- amorphous indium zinc oxide with an atomic In:Zn ratio of 5:1, O atom (neighbours In at 2.06 Å (which has 6 O), In at 2.09 Å (5 O), In at 2.11 Å (6 O); 2.67 Å from the defect) at an O vacancy holding one H (charge -1; as H on metal; the missing O was bonded to 3 In; nearest metals In at 1.9 Å, In at 2.0 Å, In at 2.4 Å, In at 2.7 Å and Zn at 4.0 Å): HSE06 ΔSCF on r2SCAN geometries (remark: not checked against measurements; a learned potential made the glass; the structure isn't a minimum in HSE06; it may ionize in a larger cell; metals trap two of the electrons, and in HSE06 such forms are almost never as stable as charge +1; without the cell's charged background, about 0.2 eV higher per unit of positive charge) O 1s BE shift vs. mean O BE of the defect-free film -1.00 eV
- SiO2(101) (α-cristobalite, single SiOH: 4.9 nm⁻²), O atom (in C3H9O3Si; bonded to 2 O) of the adsorbed product of the step O-SiMe3* + O3 → O-SiMe2(OOOMe)* (earlier: SiMe3(NMe2) binds at O-H and loses NMe2 as HNMe2), adsorbed at a surface density of 0.61 × 10¹⁴ per cm²: PBEsol ΔSCF on r2SCAN+rVV10 geometries (remark: not checked against measurements; the product may have lower forms; less sure, as electrons probably drifted into a level that the hole pulls down) core-level O 1s binding-energy shift (relative to O bonded to 2 O in gaseous O3) -6.27 eV
- amorphous InGaZnO4 generated with a cooling rate of 3 K/ps, O atom (of a hydroxyl; neighbours Ga at 1.90 Å (which has 4 O), Ga at 2.03 Å (5 O); H at 0.978 Å; 0.98 Å from the defect) at interstitial H (charge +1; as a hydroxyl; nearest metals Ga at 2.3 Å, Ga at 2.4 Å, In at 2.6 Å, Ga at 3.0 Å and Ga at 3.0 Å): LAK ΔSCF on r2SCAN geometries (remark: a learned potential made the glass; without the cell's charged background, about 0.2 eV higher per unit of positive charge) O 1s BE shift vs. mean O BE of the defect-free film 1.47 eV
- α-Al2O3 [R-3c], interstitial O next to interstitial O, charge 0, atom: O with 1 O at 1.38 Å and 2 Al at 1.75 to 1.80 Å, part of the defect: PBEsol ΔSCF on r2SCAN geometries (remark: such values missed their lab check) O 1s XPS chemical shift relative to the defect-free host 1.55 eV
- amorphous Al2O3 layer on a bixbyite-structured In2O3(001) substrate, O atom (bonded to 4 In at 2.13 to 2.23 Å; 7.5 Å into the bixbyite In2O3 from the interface) in a stack: HSE06 ΔSCF (remark: atoms' shifts narrowly missed their lab check; one small model of the interface) core-level O 1s binding-energy shift (relative to the mean line inside the bixbyite In2O3) 0.00 eV
- amorphous HfO2/amorphous SiO2 stack sandwiched between TiN(001) electrodes with 1.7 additional oxygen atoms/nm², O atom (bonded to 4 Hf at 2.09 to 2.58 Å; 2.4 Å from the defect's centre; 4.0 Å into the amorphous HfO2 from the electrode's outer plane) at an O vacancy (4.5 Å into the amorphous HfO2 from the electrode's outer plane) in a stack: PBEsol ΔSCF on r2SCAN geometries (remark: atoms' shifts narrowly missed their lab check; one small model of the interface; a lower structure may be missing) change in the same atom's O 1s binding energy on introducing the defect -0.05 eV, contribution of initial-state effects to the oxygen 1s XPS shift compared with the same atom without the defect 0.06 eV, O 1s ΔBE, final-state part (with defect minus without, same atom) -0.11 eV
- clean Si-Co-Si trilayer-terminated CoSi2(111), O atom (bonded to 2 Si and Co of the surface) of reacted O3 (split into 2 × O (on Si) and O (on Co and Si)), adsorbed at a surface density of 0.91 × 10¹⁴ per cm²: r2SCAN ΔSCF on r2SCAN+rVV10 geometries (remark: not checked against measurements; other products may be lower) ΔBE(O 1s) relative to O-bonded O in O3 gas, after adding the adsorbate-free surface work function Φ -5.11 eV, O 1s BE shift due to initial-state effects (reference: O attached to one O in an isolated O3 molecule, after addition of the work function of the surface without adsorbate) -1.46 eV, final-state relaxation contribution to the O 1s chemical shift referenced to O bonded to O in the free O3 molecule with the pre-adsorption surface work function added -3.65 eV
- bare NiSi(010), in the setting Pnma, whose b is the shortest axis, O atom (in O3Ru; bonded to Ru, and to Si of the surface) of reacted RuO4 (split into O3Ru (on Ni and Si) and O (on Si)), coverage 0.89 per nm²: RPBE ΔSCF on r2SCAN+rVV10 geometries (remark: not checked against measurements; the thin slab distorts; the surface is metastable, as it has a lower form; other products may be lower) chemical shift of the oxygen 1s binding energy relative to oxygen bonded to ruthenium in RuO4 vapour, corrected by adding the work function of the adsorbate-free surface -5.44 eV
- m-ZrO2, Ti substitutional on Zr (Ti_Zr), charge 0, atom: O with 1 Ti at 1.88 Å and 2 Zr at 2.14 to 2.21 Å, 1.9 Å from the defect: r2SCAN ΔSCF (remark: such values missed their lab check) O 1s core-level shift relative to the same site in the perfect crystal 0.13 eV, O 1s core-level shift with respect to the site-averaged pristine bulk value -0.09 eV, O 1s BE shift due to initial-state effects, relative to the same lattice site in the pristine bulk 0.37 eV, final-state contribution to the O 1s core-level shift relative to the same site in the perfect crystal -0.24 eV
- bixbyite In2O3, pair made of H in an interstitial position and a N substitutional on O (H_i–N_O), charge 0, atom: O with 4 In at 2.11 to 2.28 Å, 2.8 Å from the defect: r2SCAN ΔSCF (remark: such values missed their lab check) O 1s XPS chemical shift relative to the defect-free host -0.20 eV, initial-state contribution to the O 1s core-level shift relative to the perfect crystal -0.18 eV, final-state term of the O 1s CLS (referenced to the defect-free bulk) -0.02 eV
- amorphous In-Ga-Zn oxide (In:Ga:Zn = 2:1:1), O atom (of a hydroxyl; neighbours Zn at 2.11 Å (which has 4 O), In at 2.22 Å (4 O), In at 2.26 Å (7 O); H at 0.967 Å; 0.97 Å from the defect) at interstitial H (charge -1; as a hydroxyl; nearest metals Ga at 2.4 Å, In at 2.5 Å, In at 2.6 Å, Zn at 2.7 Å and In at 3.0 Å): r2SCAN ΔSCF (remark: a learned potential made the glass; it may ionize in a larger cell; metals trap two of the electrons, and in HSE06 such forms are almost never as stable as charge +1; without the cell's charged background, about 0.2 eV higher per unit of positive charge) O 1s BE shift vs. mean O BE of the defect-free film 0.66 eV
- amorphous HfO2 on single-layer WS2, O atom (bonded to 3 Hf at 2.05 to 2.29 Å; 6.3 Å into the amorphous HfO2 from the interface) in a stack: r2SCAN ΔSCF on HSE06+D3(BJ) geometries (remark: atoms' shifts narrowly missed their lab check; one small model of the interface) O 1s core-level shift with respect to the mean binding energy in the a-HfO2 interior -0.30 eV